DFT results

Calculations on a Pt atom (in C8H13Pt; bonded to 7 C, and to 3 Cu of the surface) of the adsorbed product of the step Pt(MeCp)Me3 → Pt(MeCp)Me2* + Me* on bare Cu(111) (coverage 1.14 per nm²) with RPBE ΔSCF on r2SCAN+rVV10 geometries (remark: its lab check passed, but had no case like this; its calibration, in a metal, may not carry over; the product may have lower forms; less sure for a transition metal in a compound) yield a BE(Pt 4f7/2) relative to the Fermi edge with single-line experimental calibration of 72.50 eV.
Calculations on a surface Pt atom (bonded to 9 Pt, and to O of the adsorbate; level with the adsorbate-free surface's top heavy atom; one of 3 alike) beside intact adsorbed O2 on uncovered (111) face of platinum (surface coverage 0.94 nm⁻²) with r2SCAN ΔSCF on r2SCAN+rVV10 geometries yield a BE(Pt 4f7/2) relative to the Fermi edge with single-line experimental calibration of 71.17 eV, a Pt 4f7/2 CLS relative to the substrate component of 0.11 eV, a Pt 4f7/2 CLS in the initial-state approximation, relative to the substrate peak of -0.03 eV and a final-state relaxation term in BE(Pt 4f7/2) − BE(substrate Pt 4f7/2) of 0.14 eV.